| Compound | Symmetry | Case | Functional | Result |
|---|---|---|---|---|
| Ti2GeSi3 | C2 | spin-orbit: if heavy | phonons alone in r²SCAN, at 300 K | phonon contribution to the electrical resistivity at 300 K at the r2SCAN level, with any spin-orbit coupling (SOC) correction included 12.38 μΩ-cm; r2SCAN electron mean free path at 300 K, including any spin-orbit correction 11.3 nm |
| CaGa4La | P6/mmm | spin-orbit: if heavy | phonons alone in r²SCAN, at 300 K | phonon contribution to the electrical resistivity at 300 K at the r2SCAN level, with any spin-orbit coupling (SOC) correction included 51.82 μΩ-cm; r2SCAN electron mean free path at 300 K, including any spin-orbit correction 6.3 nm |
| Bi2GaRh3 | P-62m | spin-orbit: if heavy | the Boltzmann equation for a metal (on r²SCAN's electron-phonon coupling, with PBEsol's spin-orbit correction) | phonon contribution to the electrical resistivity at 300 K at the r2SCAN level, with any spin-orbit coupling (SOC) correction included 26.78 μΩ-cm; minimum over directions of the phonon-limited resistivity ρ at 300 K (r2SCAN, with SOC correction if any) 10.37 μΩ-cm; maximum-to-minimum directional resistivity ratio from r2SCAN with any spin-orbit coupling correction 12.34; r2SCAN electron mean free path at 300 K, including any spin-orbit correction 5.3 nm; Drude relaxation time at 300 K (r2SCAN, with any spin-orbit correction) 8.7 fs; line resistivity at 8 nm linewidth and 300 K (square cross-section, r2SCAN with any spin-orbit coupling correction) 12.3 μΩ-cm |
| CNb2 | P-3m1 | spin-orbit: if heavy | phonons alone in r²SCAN, at 300 K | phonon contribution to the electrical resistivity at 300 K at the r2SCAN level, with any spin-orbit coupling (SOC) correction included 23.55 μΩ-cm; r2SCAN electron mean free path at 300 K, including any spin-orbit correction 12.6 nm |
| MoSi4Ti | P4/mmm | spin-orbit: if heavy | phonons alone in r²SCAN, at 300 K | phonon contribution to the electrical resistivity at 300 K at the r2SCAN level, with any spin-orbit coupling (SOC) correction included 22.63 μΩ-cm; r2SCAN electron mean free path at 300 K, including any spin-orbit correction 8.3 nm |
| Pd6ScZr | P4/mmm | spin-orbit: if heavy | phonons alone in r²SCAN, at 300 K | phonon contribution to the electrical resistivity at 300 K at the r2SCAN level, with any spin-orbit coupling (SOC) correction included 6.74 μΩ-cm; r2SCAN electron mean free path at 300 K, including any spin-orbit correction 37.9 nm |
| Ca2N2Sc | P-3m1 | spin-orbit: if heavy | phonons alone in r²SCAN, at 300 K | phonon contribution to the electrical resistivity at 300 K at the r2SCAN level, with any spin-orbit coupling (SOC) correction included 6.16 μΩ-cm; r2SCAN electron mean free path at 300 K, including any spin-orbit correction 71.6 nm |
| B3NSc3 | P-3m1 | spin-orbit: if heavy | phonons alone in r²SCAN, at 300 K | phonon contribution to the electrical resistivity at 300 K at the r2SCAN level, with any spin-orbit coupling (SOC) correction included 25.10 μΩ-cm; r2SCAN electron mean free path at 300 K, including any spin-orbit correction 9.8 nm |
| HfNTi | Cmmm | spin-orbit: if heavy | the Boltzmann equation for a metal (on r²SCAN's electron-phonon coupling, with PBEsol's spin-orbit correction) | phonon contribution to the electrical resistivity at 300 K at the r2SCAN level, with any spin-orbit coupling (SOC) correction included 31.57 μΩ-cm; minimum over directions of the phonon-limited resistivity ρ at 300 K (r2SCAN, with SOC correction if any) 17.22 μΩ-cm; maximum-to-minimum directional resistivity ratio from r2SCAN with any spin-orbit coupling correction 3.18; r2SCAN electron mean free path at 300 K, including any spin-orbit correction 5.1 nm; Drude transport lifetime τtr at T = 300 K 11.2 fs; line resistivity at 8 nm linewidth and 300 K (square cross-section, r2SCAN with any spin-orbit coupling correction) 22.8 μΩ-cm |
| BaNa2O | P4/nmm | spin-orbit: if heavy | phonons alone in r²SCAN, at 300 K | phonon contribution to the electrical resistivity at 300 K at the r2SCAN level, with any spin-orbit coupling (SOC) correction included 10.08 μΩ-cm; r2SCAN electron mean free path at 300 K, including any spin-orbit correction 27.3 nm |
| BCaPt2 | P6_222 | spin-orbit: if heavy | the Boltzmann equation for a metal (on r²SCAN's electron-phonon coupling, with PBEsol's spin-orbit correction) | phonon contribution to the electrical resistivity at 300 K at the r2SCAN level, with any spin-orbit coupling (SOC) correction included 69.17 μΩ-cm; minimum over directions of the phonon-limited resistivity ρ at 300 K (r2SCAN, with SOC correction if any) 40.16 μΩ-cm; maximum-to-minimum directional resistivity ratio from r2SCAN with any spin-orbit coupling correction 2.70; r2SCAN electron mean free path at 300 K, including any spin-orbit correction 3.0 nm; Drude transport lifetime τtr at T = 300 K 7.0 fs; line resistivity at 8 nm linewidth and 300 K (square cross-section, r2SCAN with any spin-orbit coupling correction) 49.6 μΩ-cm |
| Pt7Te2Se6 | P-3m1 | spin-orbit: if heavy | the Boltzmann equation for a metal (on r²SCAN's electron-phonon coupling, with PBEsol's spin-orbit correction) | phonon contribution to the electrical resistivity at 300 K at the r2SCAN level, with any spin-orbit coupling (SOC) correction included 33.61 μΩ-cm; ρel-ph (T = 300 K, lowest-resistivity direction) 24.16 μΩ-cm; electrical resistivity anisotropy ratio (max/min) 6.40; r2SCAN electron mean free path at 300 K, including any spin-orbit correction 5.4 nm; Drude relaxation time at 300 K (r2SCAN, with any spin-orbit correction) 10.2 fs; line resistivity at 8 nm linewidth and 300 K (square cross-section, r2SCAN with any spin-orbit coupling correction) 35.0 μΩ-cm |
| C12Sb2Y3 | P-3m1 | spin-orbit: if heavy | the Boltzmann equation for a metal (on r²SCAN's electron-phonon coupling, with PBEsol's spin-orbit correction) | phonon contribution to the electrical resistivity at 300 K at the r2SCAN level, with any spin-orbit coupling (SOC) correction included 20.13 μΩ-cm; ρel-ph (T = 300 K, lowest-resistivity direction) 15.30 μΩ-cm; electrical resistivity anisotropy ratio (max/min) 3.57; r2SCAN electron mean free path at 300 K, including any spin-orbit correction 12.7 nm; Drude relaxation time at 300 K (r2SCAN, with any spin-orbit correction) 16.8 fs; line resistivity at 8 nm linewidth and 300 K (square cross-section, r2SCAN with any spin-orbit coupling correction) 33.0 μΩ-cm |
| B6HfSc2 | R-3m | spin-orbit: if heavy | the Boltzmann equation for a metal (on r²SCAN's electron-phonon coupling, with PBEsol's spin-orbit correction) | phonon contribution to the electrical resistivity at 300 K at the r2SCAN level, with any spin-orbit coupling (SOC) correction included 7.30 μΩ-cm; minimum over directions of the phonon-limited resistivity ρ at 300 K (r2SCAN, with SOC correction if any) 7.14 μΩ-cm; maximum-to-minimum directional resistivity ratio from r2SCAN with any spin-orbit coupling correction 1.07; r2SCAN electron mean free path at 300 K, including any spin-orbit correction 16.6 nm; Drude relaxation time at 300 K (r2SCAN, with any spin-orbit correction) 20.8 fs; line resistivity at 8 nm linewidth and 300 K (square cross-section, r2SCAN with any spin-orbit coupling correction) 17.0 μΩ-cm |
| BSn3Th5 | P6_3/mcm | spin-orbit: if heavy | the Boltzmann equation for a metal (on r²SCAN's electron-phonon coupling, with PBEsol's spin-orbit correction) | phonon contribution to the electrical resistivity at 300 K at the r2SCAN level, with any spin-orbit coupling (SOC) correction included 119.35 μΩ-cm; minimum over directions of the phonon-limited resistivity ρ at 300 K (r2SCAN, with SOC correction if any) 54.39 μΩ-cm; maximum-to-minimum directional resistivity ratio from r2SCAN with any spin-orbit coupling correction 5.45; r2SCAN electron mean free path at 300 K, including any spin-orbit correction 2.7 nm; Drude relaxation time at 300 K (r2SCAN, with any spin-orbit correction) 8.5 fs; line resistivity at 8 nm linewidth and 300 K (square cross-section, r2SCAN with any spin-orbit coupling correction) 60.5 μΩ-cm |
| N3Y4 | R-3m | spin-orbit: if heavy | phonons alone in r²SCAN, at 300 K | phonon contribution to the electrical resistivity at 300 K at the r2SCAN level, with any spin-orbit coupling (SOC) correction included 29.72 μΩ-cm; r2SCAN electron mean free path at 300 K, including any spin-orbit correction 10.9 nm |
| CoNiP4 | P2_12_12 | spin-orbit: if heavy | phonons alone in r²SCAN, at 300 K | phonon contribution to the electrical resistivity at 300 K at the r2SCAN level, with any spin-orbit coupling (SOC) correction included 56.98 μΩ-cm; r2SCAN electron mean free path at 300 K, including any spin-orbit correction 4.7 nm |
| Al3CuNi | Cmcm | spin-orbit: if heavy | phonons alone in r²SCAN, at 300 K | phonon contribution to the electrical resistivity at 300 K at the r2SCAN level, with any spin-orbit coupling (SOC) correction included 6.92 μΩ-cm; r2SCAN electron mean free path at 300 K, including any spin-orbit correction 24.6 nm |
| Pt4SeTe3 | R3m | spin-orbit: if heavy | the Boltzmann equation for a metal (on r²SCAN's electron-phonon coupling, with PBEsol's spin-orbit correction) | phonon contribution to the electrical resistivity at 300 K at the r2SCAN level, with any spin-orbit coupling (SOC) correction included 19.24 μΩ-cm; ρel-ph (T = 300 K, lowest-resistivity direction) 14.95 μΩ-cm; electrical resistivity anisotropy ratio (max/min) 3.01; r2SCAN electron mean free path at 300 K, including any spin-orbit correction 7.3 nm; Drude relaxation time at 300 K (r2SCAN, with any spin-orbit correction) 10.1 fs; line resistivity at 8 nm linewidth and 300 K (square cross-section, r2SCAN with any spin-orbit coupling correction) 26.8 μΩ-cm |
| Al7Cu2LiZn2 | P4/mmm | spin-orbit: if heavy | phonons alone in r²SCAN, at 300 K | phonon contribution to the electrical resistivity at 300 K at the r2SCAN level, with any spin-orbit coupling (SOC) correction included 7.74 μΩ-cm; r2SCAN electron mean free path at 300 K, including any spin-orbit correction 11.9 nm |
| NiRu3Al4 | P4/mmm | spin-orbit: if heavy | phonons alone in r²SCAN, at 300 K | phonon contribution to the electrical resistivity at 300 K at the r2SCAN level, with any spin-orbit coupling (SOC) correction included 12.63 μΩ-cm; r2SCAN electron mean free path at 300 K, including any spin-orbit correction 7.8 nm |
| Li2La2Se3 | R-3m | spin-orbit: if heavy | phonons alone in r²SCAN, at 300 K | phonon contribution to the electrical resistivity at 300 K at the r2SCAN level, with any spin-orbit coupling (SOC) correction included 61.24 μΩ-cm; r2SCAN electron mean free path at 300 K, including any spin-orbit correction 6.1 nm |
| CGeRu2Y | Cmcm | spin-orbit: if heavy | phonons alone in r²SCAN, at 300 K | phonon contribution to the electrical resistivity at 300 K at the r2SCAN level, with any spin-orbit coupling (SOC) correction included 45.23 μΩ-cm; r2SCAN electron mean free path at 300 K, including any spin-orbit correction 4.3 nm |
| ScMgGaAl5 | P4/mmm | spin-orbit: if heavy | phonons alone in r²SCAN, at 300 K | phonon contribution to the electrical resistivity at 300 K at the r2SCAN level, with any spin-orbit coupling (SOC) correction included 9.12 μΩ-cm; r2SCAN electron mean free path at 300 K, including any spin-orbit correction 13.8 nm |